Q: What does a learned potential, on slabs that it relaxed and DFT didn't give for Y$_{2}$IrO$_{6}$ [P2$_{1}$2$_{1}$2$_{1}$]?
A: The mean surface energy of the equilibrium shape, from slabs that a learned potential relaxed and DFT didn't is 1.181 J/m², the share of the equilibrium shape on its main form of face, from slabs that a learned potential relaxed and DFT didn't is 35 %, the flatness of the equilibrium shape, from slabs that a learned potential relaxed and DFT didn't is 1.03, the elongation of the equilibrium shape, from slabs that a learned potential relaxed and DFT didn't is 1.12 and the sphericity of the equilibrium shape, from slabs that a learned potential relaxed and DFT didn't is 0.93.

Q: What does a learned potential, on slabs that it relaxed and DFT didn't give for YIn(BO$_{3}$)$_{2}$ [R$\bar{3}$]?
A: The mean surface energy of the equilibrium shape, from slabs that a learned potential relaxed and DFT didn't is 1.11 J/m², the share of the equilibrium shape on its main form of face, from slabs that a learned potential relaxed and DFT didn't is 64 %, the flatness of the equilibrium shape, from slabs that a learned potential relaxed and DFT didn't is 1.22, the elongation of the equilibrium shape, from slabs that a learned potential relaxed and DFT didn't is 1 and the sphericity of the equilibrium shape, from slabs that a learned potential relaxed and DFT didn't is 0.903.

Q: What does a learned potential, on slabs that it relaxed and DFT didn't give for MnPdGe [P$\bar{6}$2m] (face: (1 1 0))?
A: The mean surface energy of the equilibrium shape, from slabs that a learned potential relaxed and DFT didn't is 1.40 J/m², the share of the equilibrium shape on its main form of face, from slabs that a learned potential relaxed and DFT didn't is 50 %, the flatness of the equilibrium shape, from slabs that a learned potential relaxed and DFT didn't is 1.08, the elongation of the equilibrium shape, from slabs that a learned potential relaxed and DFT didn't is 1, the sphericity of the equilibrium shape, from slabs that a learned potential relaxed and DFT didn't is 0.96 and the share of the equilibrium shape on {110}, from slabs that a learned potential relaxed and DFT didn't is 13 %.

Q: What does a learned potential, on slabs that it relaxed and DFT didn't give for Zr$_{3}$AlC$_{2}$ MAX phase [P6$_{3}$/mmc] (face: (0 0 1))?
A: The mean surface energy of the equilibrium shape, from slabs that a learned potential relaxed and DFT didn't is 2.32 J/m², the share of the equilibrium shape on its main form of face, from slabs that a learned potential relaxed and DFT didn't is 45 %, the flatness of the equilibrium shape, from slabs that a learned potential relaxed and DFT didn't is 1, the elongation of the equilibrium shape, from slabs that a learned potential relaxed and DFT didn't is 1.01, the sphericity of the equilibrium shape, from slabs that a learned potential relaxed and DFT didn't is 0.93 and the share of the equilibrium shape on {001}, from slabs that a learned potential relaxed and DFT didn't is 20.4 %.

Task: estimate the a learned potential, on slabs that it relaxed and DFT didn't result for monoclinic dysprosium sesquioxide [C2/m].
Answer: mean surface energy of the equilibrium shape, from slabs that a learned potential relaxed and DFT didn't 1.11 J/m², share of the equilibrium shape on its main form of face, from slabs that a learned potential relaxed and DFT didn't 26 %, flatness of the equilibrium shape, from slabs that a learned potential relaxed and DFT didn't 1.28, elongation of the equilibrium shape, from slabs that a learned potential relaxed and DFT didn't 1.01 and sphericity of the equilibrium shape, from slabs that a learned potential relaxed and DFT didn't 0.886

Q: What does a learned potential, on slabs that it relaxed and DFT didn't give for RhGeTe$_{4}$ [P2/m]?
A: The mean surface energy of the equilibrium shape, from slabs that a learned potential relaxed and DFT didn't is 0.52 J/m², the share of the equilibrium shape on its main form of face, from slabs that a learned potential relaxed and DFT didn't is 38 %, the flatness of the equilibrium shape, from slabs that a learned potential relaxed and DFT didn't is 1.74, the elongation of the equilibrium shape, from slabs that a learned potential relaxed and DFT didn't is 1.09 and the sphericity of the equilibrium shape, from slabs that a learned potential relaxed and DFT didn't is 0.87.

Task: estimate the a learned potential, on slabs that it relaxed and DFT didn't result for MgBe$_{2}$Te$_{3}$ [Cc].
Answer: mean surface energy of the equilibrium shape, from slabs that a learned potential relaxed and DFT didn't 0.51 J/m², share of the equilibrium shape on its main form of face, from slabs that a learned potential relaxed and DFT didn't 34 %, flatness of the equilibrium shape, from slabs that a learned potential relaxed and DFT didn't 1.02, elongation of the equilibrium shape, from slabs that a learned potential relaxed and DFT didn't 1.04 and sphericity of the equilibrium shape, from slabs that a learned potential relaxed and DFT didn't 0.904

Task: estimate the a learned potential, on slabs that it relaxed and DFT didn't result for LuMn2Ga2C [P4/mmm].
Answer: mean surface energy of the equilibrium shape, from slabs that a learned potential relaxed and DFT didn't 1.85 J/m², share of the equilibrium shape on its main form of face, from slabs that a learned potential relaxed and DFT didn't 37 %, flatness of the equilibrium shape, from slabs that a learned potential relaxed and DFT didn't 1.23, elongation of the equilibrium shape, from slabs that a learned potential relaxed and DFT didn't 1 and sphericity of the equilibrium shape, from slabs that a learned potential relaxed and DFT didn't 0.97

Task: estimate the a learned potential, on slabs that it relaxed and DFT didn't result for CuNbO$_{3}$ [C2/m].
Answer: mean surface energy of the equilibrium shape, from slabs that a learned potential relaxed and DFT didn't 0.73 J/m², share of the equilibrium shape on its main form of face, from slabs that a learned potential relaxed and DFT didn't 49 %, flatness of the equilibrium shape, from slabs that a learned potential relaxed and DFT didn't 1, elongation of the equilibrium shape, from slabs that a learned potential relaxed and DFT didn't 1.18 and sphericity of the equilibrium shape, from slabs that a learned potential relaxed and DFT didn't 0.90

Task: estimate the a learned potential, on slabs that it relaxed and DFT didn't result for Zr3O [P6322].
Answer: mean surface energy of the equilibrium shape, from slabs that a learned potential relaxed and DFT didn't 2.088 J/m², share of the equilibrium shape on its main form of face, from slabs that a learned potential relaxed and DFT didn't 56 %, flatness of the equilibrium shape, from slabs that a learned potential relaxed and DFT didn't 1, elongation of the equilibrium shape, from slabs that a learned potential relaxed and DFT didn't 1.05 and sphericity of the equilibrium shape, from slabs that a learned potential relaxed and DFT didn't 0.96

Task: estimate the a learned potential, on slabs that it relaxed and DFT didn't result for Rb$_{3}$In$_{2}$Sb$_{3}$ [Cmcm].
Answer: mean surface energy of the equilibrium shape, from slabs that a learned potential relaxed and DFT didn't 0.26 J/m², share of the equilibrium shape on its main form of face, from slabs that a learned potential relaxed and DFT didn't 45 %, flatness of the equilibrium shape, from slabs that a learned potential relaxed and DFT didn't 1.895, elongation of the equilibrium shape, from slabs that a learned potential relaxed and DFT didn't 1.13 and sphericity of the equilibrium shape, from slabs that a learned potential relaxed and DFT didn't 0.81

Task: estimate the a learned potential, on slabs that it relaxed and DFT didn't result for Sc$_{2}$O$_{2}$Te [I4/mmm] (face: (0 0 1)).
Answer: mean surface energy of the equilibrium shape, from slabs that a learned potential relaxed and DFT didn't 0.90 J/m², share of the equilibrium shape on its main form of face, from slabs that a learned potential relaxed and DFT didn't 28 %, flatness of the equilibrium shape, from slabs that a learned potential relaxed and DFT didn't 1.29, elongation of the equilibrium shape, from slabs that a learned potential relaxed and DFT didn't 1, sphericity of the equilibrium shape, from slabs that a learned potential relaxed and DFT didn't 0.94 and share of the equilibrium shape on {001}, from slabs that a learned potential relaxed and DFT didn't 15 %